* Al on In's site with added H near the interface of amorphous HfO2 on amorphous In3GaZn2O8, 1.5 Å into the amorphous In3GaZn2O8 from interface 1: r²SCAN (remark: one site in one model; one charge is only metastable; the glass itself may hold the carrier; the passivant doesn't stay bonded at the defect; includes a wider rearrangement of the stack; its depth differs with its charge; the same calculation in HSE06 missed its lab check) E(+3/+1) − EV, with EV of amorphous In3GaZn2O8 -0.59 eV
* oxygen-vacancy–nitrogen complex near the interface of an amorphous Al2O3 film on amorphous In3GaZn2O8, z = 5.2 Å into amorphous Al2O3, with z = 0 at interface 1: TASK (remark: one site in one model; the same calculation in HSE06 missed its lab check) E(+1/0) − EV, with EV of amorphous In3GaZn2O8 0.21 eV, E(0/-1) − EV, with EV of amorphous In3GaZn2O8 1.20 eV